DFT results

the (010) ScTeSe surface (space group Cmcm) (outermost layer Te, subsurface ScSe) was studied in r2SCAN+rVV10, where its E_vac − E_F equals 6.36 eV.

A La-for-Hf substitution adjacent to a Ga-for-Hf substitution in ordered Hf0.5Zr0.5O2 (space group Pc) (ordered alloy) was studied in DFT-r2SCAN (remark: the host may rearrange around Ga_Hf–La_Hf(+1); a lower state of Ga_Hf–La_Hf(+1) may be missing; the host may rearrange around Ga_Hf–La_Hf(0)), where its (+1/0) defect level above the top of the valence band equals -0.04 eV.

Within r2SCAN with HSE06 band edges, Cl on O's site in Li8Ta2O9 (space group P-1) (site 2i at 0.42 0.36 0.06) (remark: further charges may be stable) is found to have a spectral width of the emission at room temperature (h⁺ capture, initial q = 0) of 0.73 eV.

the (001) YCo2AsN surface (space group Cmcm) (outermost layer a half-occupied layer of YAs, subsurface Co) was studied in DFT-r2SCAN, where its atom-projected moment m of the Co atoms closest to the surface equals 1.62 μB.

The (001) surface of calcium ferrite-type MgAl2O4 (space group Pnma) (ending in O over O and Mg) was studied in DFT-r2SCAN, where its filled surface-state level above E_v equals 0.45 eV, its bulk CBM minus lowest unoccupied surface-state energy equals 0.52 eV and its mean in-plane tensile surface stress equals 3.5 N/m.

Within r2SCAN with HSE06 band edges, H at an interstitial site in ordered LiTa0.75Nb0.25O3 (space group R3) is found to have a zero-phonon line for hole capture in charge state 0 of 4.23 eV, a relaxation energy for hole capture in charge state 0 of 0.87 eV, an average phonon energy for hole capture in charge state 0 of 89 meV, a lower limit on the Huang–Rhys factor for hole capture by a center of charge 0 of 9.8, a classical activation energy for non-radiative capture of a hole by the defect with charge 0 of 3.24 eV and an emission peak energy for radiative hole capture in charge state 0 of 3.36 eV.

the (010) Zr2Al3 surface (space group Fdd2) (outermost layer Al, subsurface Zr) was studied in DFT-r2SCAN, where its E_vac − E_F equals 4.24 eV.

Within DFT-r2SCAN, La as a dilute alloying solute in GdFeO3-type SrRuO3 (remark: it replaces Sr) is found to have a ΔH_soln (at solute saturation) of 0.08 eV and a volume change of 1.8 Å³ per solute atom.

Ge and Te on each other's sites in GeTe (space group R-3m) (charge: 0) was studied in r2SCAN+rVV10, where its swap energy ΔE_swap for two nearby atoms equals 1.58 eV.

the (01-12) Rb2SrCr2O8 surface (space group R-3m) (outermost layer O, subsurface Rb) was studied in DFT-r2SCAN, where its surface relaxation Δz of the outer O atoms (relative to the slab center, outward positive) equals -0.01 Å.

Within DFT-r2SCAN, a random alloy of RuSi0.733Al0.267 (space group Pm-3m) is found to have an average volume per atom of 12.5 Å^3/atom.

A Sb vacancy in Sr3Ga3SbSi2O14 (space group P321) (at the chemical potential limit most favorable to the defect) was studied in r2SCAN with HSE06 band edges, where its defect formation energy at the valence band maximum (q = +1) equals 5.78 eV, its defect formation energy at the valence band maximum (q = 0) equals 7.47 eV, its defect formation energy at the valence band maximum (q = -1) equals 9.47 eV, its defect formation energy at the valence band maximum (q = -2) equals 12.21 eV, its defect formation energy at the valence band maximum (q = -4) equals 18.31 eV and its defect formation energy at the valence band maximum (q = -5) equals 22.28 eV.